Calculated properties

Compound  Space group  System  Method  Remark  Result
amorphous 5:1:6 indium-gallium-zinc oxide  -  In atom (with a share of the trapped electrons; neighbours O at 2.08, 2.17, 2.23 and 2.39 Å; nearest metal In at 2.96 Å; 3.98 Å from the defect) at an O vacancy holding one H (charge -1; as H on metal; the missing O was bonded to 4 Zn; nearest metals Zn at 1.8 Å, Zn at 1.9 Å, Zn at 2.1 Å, Zn at 2.1 Å and Ga at 3.5 Å)  r2SCAN  a learned potential made the glass; it may ionize in a larger cell; metals trap two of the electrons, and in HSE06 such forms are almost never as stable as charge +1  defect-induced increase in the s-electron population of the atom's sphere 0.17
Ni2Al3  P-3m1  free-standing 0.42 nm diameter [0001] nanowire, 5-atom Al3Ni2 repeat unit  RPBE on rescaled r2SCAN geometries  not checked against measurements; run without spin, though it may be magnetic  energy ΔE above the bulk crystalline phase (T = 0 K) 1.386 eV/atom; excess energy normalized by the nominal surface area at 0 K 1.67 J m⁻²
single indium atom on the (110) face of tungsten  -  -  r2SCAN+rVV10  -  minimum adatom–W distance at the TS of the lowest-barrier hop 2.83 Å; height h at the TS of the most favorable hop, above the top atom of the clean surface 2.45 Å; q_Bader(TS), lowest-barrier hop 0.20 e; Hirshfeld spin moment (absolute value) of the diffusing adatom at the top of the lowest hopping barrier 0.00 Bohr magnetons
amorphous 1:1:4 indium-gallium-zinc oxide  -  O atom (bonded to 1 Ga and 3 Zn at 1.93 to 2.07 Å), quenched structure 6, no defects  r2SCAN with semicore states  such values missed their lab check; a learned potential made the glass  electric quadrupole coupling constant C_Q of the O-17 nucleus 1.68 MHz
4H-SiC  -  silicon-site vanadium next to hydrogen at an interstitial site, at the k site of Si, total magnetic moment 0 μ_B for q = +2 and 1 μ_B for q = +1  r2SCAN  -  total mass-weighted distortion ΔQ (+2/+1) 1.41 amu^½ Å; largest single-atom relaxation between charge states +2 and +1 0.32 Å
InGaZnO4  P2/m  nitrogen at an interstitial site, Ga and Zn ordered in rows, charge 0, spin 1/2, about Cs symmetry, nucleus: Zn with 4 O at 1.96 to 1.99 Å, 3.22 Å from the atom with the most spin, mean of 2 alike  DD-PBE0 on HSE06 geometries  the isotropic part lacks core polarization  ⁶⁷Zn Fermi contact parameter a -0.49 MHz; ⁶⁷Zn dipolar hyperfine coupling T (A∥ = a_iso + 2T) 0.15 MHz
amorphous In2O3  -  In atom (bonded to 5 O at 2.06 to 2.21 Å), defect-free, quenched sample 7  LAK on r2SCAN geometries  such values missed their lab check, which had only other elements; a learned potential made the glass  ¹¹⁵In NMR quadrupolar coupling parameter C_Q -186 MHz
a Si dangling bond (backed by three O) near the interface of SiO2 on Si0.5Ge0.5(001) strained to Si  -  3.6 Å into the amorphous SiO2 from interface 2, total charge 0, reaction: Si-H + NH3 → Si-NH2 + H2  r2SCAN  one path at one site in one model; the products have a lower arrangement; not checked against measurements  relative energy of the final state (zero = neutral passivated site alone + NH3 gas) -0.29 eV
amorphous 3:2:1 indium-gallium-zinc oxide  -  O atom (bonded to 2 In and 1 Ga; to 2 In and 2 Ga without the defect; 3.62 Å from the defect) at interstitial H (charge -1; as a hydroxyl; nearest metals Ga at 2.3 Å, Zn at 2.6 Å, In at 2.7 Å, Ga at 2.7 Å and Ga at 3.0 Å)  LAK on r2SCAN geometries  such values missed their lab check; a learned potential made the glass; it may ionize in a larger cell; metals trap two of the electrons, and in HSE06 such forms are almost never as stable as charge +1  electric quadrupole coupling constant C_Q of the O-17 nucleus 3.69 MHz
gas-phase protolysis Cu(acac)2 + (CH3)2NNH2 → Cu(CH3N(CH3)NH)(acac) + Hacac  -  Hacac: acetylacetone (enol), acac: acetylacetonate  transition-state theory with Eckart tunneling on ωB97M-V//ωB97X-D3(BJ)  this method missed its lab check on rates  log10 k at 100 °C (high-pressure limit, k in cm³ molecule⁻¹ s⁻¹) -21.5; log10 k at 200 °C (high-pressure limit, k in cm³ molecule⁻¹ s⁻¹) -20.2; log10 k at 300 °C (high-pressure limit, k in cm³ molecule⁻¹ s⁻¹) -19.3; log10 k at 400 °C (high-pressure limit, k in cm³ molecule⁻¹ s⁻¹) -18.6
clean Ge(111)-(2×2) with adatoms  -  reaction Si3H8(g) → Si2H5* + SiH3* (dissociative adsorption; Si2H5 goes to the Ge rest atom and SiH3 to the Ge adatom) at an adatom and the nearest rest atom (bare Ge and bare Ge), 1.66 nm² slab cell  transition-state theory on r2SCAN+rVV10  this method missed its lab check on barriers  log10 of the reaction rate per free site in s⁻¹ from the gas at 1 Torr and 300 °C -1.9; log10 of the reaction rate per free site in s⁻¹ from the gas at 1 Torr and 400 °C -1.5; log10 of the reaction rate per free site in s⁻¹ from the gas at 1 Torr and 500 °C -1.2; log k (base 10, s⁻¹) referenced to the adsorbed state, T = 300 °C 5.7; log k (base 10, s⁻¹) referenced to the adsorbed state, T = 400 °C 6.6; log k (base 10, s⁻¹) referenced to the adsorbed state, T = 500 °C 7.2
β-Si3N4  P6_3/m  nitrogen-site oxygen next to hydrogen at an interstitial site, on N bonded to 3 Si at 1.73 Å on average, magnetization 0 μB per cell at charge +2 and 1 μB per cell at charge +1  r2SCAN  one charge is never the lowest (negative U); the pair isn't bound at some charges; the carrier changes its orbital on the way; such barriers missed their lab check, and real ones can be far lower  classical hole capture barrier at charge +1 from the configuration coordinate diagram 0.51 eV